Simulation summary

Task: estimate the HSE06 on r²SCAN geometries result for a Ga atom (bonded to 4 O; 3.94 Å from the defect) at interstitial H (charge +1; as a hydroxyl; nearest metals Ga at 2.5 Å, Ga at 2.6 Å, In at 2.7 Å, Ga at 3.2 Å and Ga at 3.4 Å) in a-InGaO (In:Ga = 1:5) (remark: such values missed their lab check; a learned potential made the glass; includes a lasting rearrangement of the glass).
Answer: quadrupole coupling C_Q of ⁷¹Ga 26.1 MHz

Q: What does HSE06 give for Ca on Ga's site with added H near the interface of Si3N4 on the polar faces of GaN (distance from interface 1 3.0 Å, within GaN, (0001) Ga-face in contact with Si3N4) (remark: one site in one model; its depth differs with its charge; not checked against measurements)?
A: The passivation reaction energy (negative if exothermic) exchanging atoms with H2 molecules (Fermi level at mid-gap of GaN) is -1.45 eV.

Q: What does r²SCAN+rVV10 give for S adsorbed on clean Ge(100)-p(2×2) with tilted dimers, 6.3 atoms/nm² (simulation cell with a 1.28 nm² cross-section parallel to the surface) (remark: a rebuilt layer, which a real surface needn't reach)?
A: The mean Bader charge (added S bonded to 2 Ge) is -0.73 e and the mean S-Ge bond length (added S bonded to 2 Ge) is 2.270 Å.

Q: What does RPBE on r²SCAN geometries give for the P PKA in indium(III) phosphide (InP) (space group F-43m) (PKA bonded to 4 In, 144-atom supercell, T = 0 K, recoil about 3° off [-1-1-1] and 3° from the direction to a bonded neighbor, impact parameter 0.1 Å with the In atom 2.5 Å ahead, single trajectory at a PKA energy of 17.2 eV) (remark: not checked against measurements)?
A: The energy stored in the relaxed damage is 4.85 eV.

Q: What does r²SCAN+rVV10 give for the TaN/Al0.86Sc0.14N/TaN stack in short circuit ((0001)-oriented wurtzite film, N-terminated (111) electrodes) (film thickness 8 cation planes, less abundant cation ordered in zigzag chains, rock-salt-structured TaN strained in-plane to match the film, atomically sharp interfaces, single-domain state) (remark: not checked against measurements; an electrode reconstructed)?
A: The out-of-plane polarization in the film's middle as a share of the bulk's is 99 %.

Q: What does r²SCAN+rVV10 give for Gd-substituted GaN in the layered hexagonal phase, kept flat, with Gd at 33.3% cation-site occupancy (wz (0001) in-plane lattice, ε_∥ = +1%, 1 SQS, Ga32Gd16N48)?
A: The effective coordination number of Ga is 3.3, the mean bond length of Ga is 1.912 Å, the effective coordination number of Gd is 4.2, the mean bond length of Gd is 2.251 Å, the effective coordination number of N is 2.8 and the mean bond length of N is 1.955 Å.

Q: What does RPBE//rev-vdW-DF2 give for the reaction Ti(N(CH3)2)4(g) + 7 AlH3(N(CH3)3)(g) → Al3Ti(s) + 4 AlH2(N(CH3)2)(g) + 7 N(CH3)3(g) + 13/2 H2(g) (remark: this method missed its lab check, putting depositions too far uphill)?
A: The electronic reaction energy is 0.33 eV, the reaction free energy with each gas at 1 bar (200 °C) is -5.89 eV, the reaction free energy with each gas at 1 bar (300 °C) is -7.07 eV and the reaction free energy with each gas at 1 bar (400 °C) is -8.26 eV.

Q: What does r²SCAN+rVV10 give for the band of the Ge-H stretch of GeH3 bonded to Ir (2 modes per cell) at the reacting site after the step GeH4 → GeH3* + H* on bare Ir(111) surface (cell covering 1.0 square nanometres) (remark: not checked against measurements; the product may have lower forms)?
A: The infrared intensity (per cell, field normal to the surface) is 27 km/mol.

Q: What does rev-vdW-DF2 give for the surface reaction (CH3)2NNH2* → CH3N(CH2)NH2* + H* over Rh(111) at a Me-amd coverage of 2.5 per nm² (1.57 nm² cell, Me-amd: N,N'-dimethylacetamidinate) (remark: this method missed its lab check on clean surfaces' barriers; any barrier to entering the layer is left out)?
A: The energy of the transition state relative to the gas-phase reactant is -0.38 eV.

Task: estimate the HSE06 result for the B-vacancy pair (BSi–VSi) in zinc-blende Si0.5Ge0.5 (ordered-alloy cell, N↑ − N↓ equivalent to 0 μB with defect charge +1 and 1 μB with defect charge 0) (remark: the same atoms are lower as another defect; such values missed their lab check).
Answer: relaxation energy (charge +1, from the geometry of charge 0) 0.13 eV, Huang Rhys factor (charge +1, from the geometry of charge 0) 13, effective phonon energy (charge +1, along the +1/0 configuration coordinate) 10 meV, relaxation energy (charge 0, from the geometry of charge +1) 0.11 eV, Huang Rhys factor (charge 0, from the geometry of charge +1) 13 and effective phonon energy (charge 0, along the +1/0 configuration coordinate) 9 meV

Task: estimate the rev-vdW-DF2 result for Sn in place of one Si atom 0.6 Å below the Si-terminated hexagonal MoSi2(10-11) surface (remark: this method missed its lab check on pure metals).
Answer: substitution energy (Sn taken from solid α-Sn, Si returned to solid Si) -0.13 eV and segregation energy (from the like site 4.5 Å deep, negative if this site is favored) -2.10 eV

Q: What does r²SCAN molecular dynamics give for the recoil ejection of Br from the surface of Br-exchanged hydroxylated monoclinic HfO2(-111) slab with 2.3 terminal and 2.3 bridging OH nm⁻² and 0.8 Br nm⁻² in place of OH (outermost surface Br, 3-fold coordinated to Hf, kicked straight out along the normal, lateral cell area 1.31 nm², 0 K) (remark: not checked against measurements; it probably comes clear as an ion, and the cost of making it neutral is counted)?
A: The threshold recoil energy is 5.50 eV and the ratio of the threshold recoil energy to the frozen-atom removal energy is 1.09.

Q: What does DD-r²SCAN give for the N-H pair (N_O–H_i) in rhombohedral perovskite lanthanum aluminum oxide (lowest-energy configuration for each charge state) (remark: rough, as the host's stress is far from linear; the pair may not be bound; not checked against measurements)?
A: The lowest principal value of the elastic dipole (positive if it expands the crystal) (charge -2, Fermi level at the valence band top) is 4.5 eV, the middle principal value of the elastic dipole (positive if it expands the crystal) (charge -2, Fermi level at the valence band top) is 15.1 eV and the highest principal value of the elastic dipole (positive if it expands the crystal) (charge -2, Fermi level at the valence band top) is 19.8 eV.

Task: estimate the r2SCAN result for F migration by the interstitial mechanism in Nb4N3 (space group I4/mmm) (at rest F takes a site of N and pushes that atom out) (remark: not checked against measurements; the lowest interstitial has a host atom off its site, which may take a high barrier to reach).
Answer: migration barrier for diffusion in three dimensions (without zero-point energy) 3.13 eV and migration barrier for diffusion in three dimensions (with zero-point energy) 3.15 eV

Q: What does rev-vdW-DF2 give for the band of the rock of CH3 bonded to C (the 2nd highest in wavenumber of 5 such; 2 modes per cell) at the reacting site after the step O-HfCl3* + tBuOH → O-HfCl2(OtBu)* + HCl (earlier: HfCl4 binds at O-H and loses Cl as HCl) on SiO2(101) (α-cristobalite, 4.9 single silanols/nm²) (cell covering 1.6 square nanometres) (remark: such values missed their lab check in r2SCAN+rVV10; the product may have lower forms)?
A: The harmonic wavenumber (intensity-weighted mean) is 1016 cm-1.

Q: What does RPBE//r²SCAN+rVV10 give for the reaction HBr(g) → Br(surface) + 1/2 H2(g) on Br/Ag(111) with 1.2 Br atoms nm⁻² adsorbed on the originally clean surface (simulation cell with a 0.86 nm² cross-section parallel to the surface) (remark: r2SCAN+rVV10 missed its lab check)?
A: The mean reaction energy (from zero up to this coverage) is -0.60 eV.

Q: What does harmonic transition-state theory on optB88-vdW//rev-vdW-DF2 give for the reaction MoCp2Cl2* + BH2* → MoCp2Cl* + BH2Cl* on Mo(110) (remark: the same calculation in rev-vdW-DF2 missed its lab check on barriers; further bonds break past the saddle)?
A: The log10 of the forward rate constant in s⁻¹ (200 °C, per site at unit coverages) is 1.2, the log10 of the forward rate constant in s⁻¹ (300 °C, per site at unit coverages) is 3.1 and the log10 of the forward rate constant in s⁻¹ (400 °C, per site at unit coverages) is 4.5.

Task: estimate the HSE06 ΔSCF on r²SCAN+rVV10 geometries result for an O atom (in C5H3F6O2; bonded to C, and to Si of the surface; accepting an H bond from O) of reacted hexafluoroacetylacetone (enol) (turned into C5H3F6O2 (with H from the slab, on Si)) on H–Si(110) (one Si–H bond per top-layer atom) (at a coverage of 0.80/nm²) (remark: not checked against measurements; other products may be lower).
Answer: core-level O 1s binding-energy shift (relative to O bonded to C in gaseous Hhfac) -2.06 eV

Task: estimate the RPBE//r²SCAN+rVV10 result for the etch step (*N)2(*NH)SiCl + Cl2(g) → (*N)(*NH)SiCl2 + *NCl (Cl2 breaking the Si-N back bond (to *N)) on (0001) face of beta-Si3N4 bearing 6.0 chlorine atoms and 6.0 NH per square nanometer (simulation cell with a 1.50 nm² cross-section parallel to the surface) (remark: not checked against measurements).
Answer: adsorption energy before reaction (negative if bound) 0.14 eV and reaction energy (from the separated reactants to the product) 3.98 eV

Task: estimate the ωB97M-V//ωB97X-D3(BJ) result for the gas-phase dissociation GaMe2(hmds) → GaMe2 + hmds (hmds: bis(trimethylsilyl)amido) (remark: not checked against measurements).
Answer: bond dissociation energy at 0 K 4.15 eV

Q: What does PBEsol on r²SCAN+rVV10 geometries give for a free-standing (001) film of 6 cation layers cut from antipolar orthorhombic (Pbca) ZrO2 (indexed on a 10.1 × 5.3 × 5.1 Å cell, bare, doped with 1 Si for Zr per 53 Å² cell, dopants in the outermost cation layer) (remark: the same calculation in r2SCAN+rVV10 missed its lab check)?
A: The segregation energy from the film's middle (negative if favorable) is -2.333 eV per Si.

Q: What does LAK on r²SCAN geometries give for an O atom (bonded to 3 Ga at 1.83 to 1.91 Å) (the 2nd highest in coupling of 5 such) in amorphous Ga2O3 (a-Ga2O3) (quenched sample no. 5, free of defects) (remark: such values missed their lab check; a learned potential made the glass)?
A: The quadrupole coupling C_Q of ¹⁷O is 5.77 MHz.

Task: estimate the LAK on r²SCAN geometries result for an In atom (bonded to 5 O; to 6 O without the defect; 2.62 Å from the defect) at an O vacancy with two H 4.1 and 4.2 Å away (charge 0; as two H on metals; the missing O was bonded to 4 In; the metals nearest to the vacant site are In at 2.3 Å, In at 2.6 Å, In at 2.6 Å, In at 2.8 Å and Zn at 3.0 Å) in a-InZnO (In:Zn = 1:2) (remark: such values missed their lab check, which had only other elements; a learned potential made the glass).
Answer: quadrupole coupling C_Q of ¹¹⁵In 351 MHz

Q: What does r2SCAN give for a substitutional fluorine impurity (F_O) in amorphous InGaZnO4 (defect charge +1, fluoride anion with Ga–F and Zn–F bonds of 1.85 and 2.02 Å, respectively) (remark: a learned potential made the glass)?
A: The highest harmonic wavenumber of the defect's atoms, with the host held is 470 cm-1 and the Bader charge of that F is -0.77 e.